First-principles data

## Cs5Rb6NaO12 in Pmm2
r²SCAN results
harmonic mean of the directional hole effective masses: 4.111 m₀

## Mo4NbZrS12 in Cm
PET-MAD-S 1.6 (machine-learned potential) results
remark: doubtful: it includes the strain energy of another functional's geometry
ΔE_f: -1.1 eV atom⁻¹

## In3GaAl2As2Sb4 in Cm
MACE-MPA-0 (machine-learned potential) results
ΔE_f: -0.2 eV atom⁻¹

## TiW7 in Cmmm
r²SCAN results
DOS within ~0.2 eV of E_F: 0.525 states/eV per atom